DFT results

Crystal & Case & Theory & Remark & rms width of the whole ESR spectrum from In, Ga and H hyperfine coupling [mT] & Standard deviation of the full EPR spectrum due to In, Ga and H hyperfine splittings excluding the largest-contributing nucleus [mT] & Participation ratio (PR) of the spin density as a fraction of a roughly 170-atom cell \\
\hline
amorphous In-Ga-Zn oxide (In:Ga:Zn = 2:3:1) & O vacancy holding one H (charge 0; as H on metal; the missing O was bonded to 1 In, 2 Ga and 1 Zn; nearest metals Ga at 1.9 Å, Zn at 2.1 Å, Ga at 2.5 Å, In at 2.7 Å and Ga at 3.3 Å) & HSE06 on r2SCAN geometries & not checked against measurements; a learned potential made the glass; it may ionize in a larger cell; this form is never the stable one in HSE06 & 78.6 & 45.7 & 0.045 \\
amorphous In-Ga-Zn-O (In:Ga:Zn = 1:4:1) & O vacancy holding one H (charge 0; as H on metal; the missing O was bonded to 1 In, 1 Ga and 1 Zn; nearest metals Zn at 2.3 Å, Ga at 2.4 Å, In at 2.6 Å, Ga at 2.9 Å and Zn at 3.1 Å) & LAK on r2SCAN geometries & not checked against measurements; a learned potential made the glass; this form is never the stable one in HSE06 & 97.0 & 6.2 & 0.036 \\